Computed values

(110)-oriented cubic BAs surface, terminated by BAs over BAs, from the bulk band edges / DFT (r2SCAN) / E_vac − E_CBM 3.83 eV
Ca4CoO6 in R-3c, (11-20) surface, ending in 2 Ca over 2 O, from the bulk band edges / hybrid DFT (HSE06) / E_vac − E_CBM 2.03 eV
(001)-oriented orthorhombic FeYO3 surface in Pnma, terminated by 2 O over O, from the bulk band edges / hybrid DFT (HSE06) / E_vac − E_CBM 2.85 eV
(110)-oriented Sr5As4 surface in Cmce, terminated by half a plane of Sr over Sr and As, from the bulk band edges / hybrid DFT (HSE06) / E_vac − E_CBM 1.98 eV
(10-1)-oriented Ta3LuO9 surface in P21/m, terminated by 2 O over Lu and O, from the bulk band edges / hybrid DFT (HSE06) / E_vac − E_CBM 2.26 eV
(001)-oriented TiBaO3 surface in C2221, terminated by BaO2 (out of BaO3) over Ti, from the bulk band edges / DFT (r2SCAN) / E_vac − E_CBM 2.19 eV [experimental value: TiBaO3 (phase not stated): electron affinity = 3.82 eV (conduction band minimum relative to vacuum)]
AgSn2(PO4)3 in R-3c, (01-12) surface, ending in half a plane of AgO2 over PO2, from the bulk band edges / DFT (r2SCAN) / E_vac − E_CBM 4.80 eV
hexagonal BaAl2O4 in P63, (0001) surface, ending in BaO over Ba3O3, from the bulk band edges / DFT (r2SCAN) / E_vac − E_CBM 0.42 eV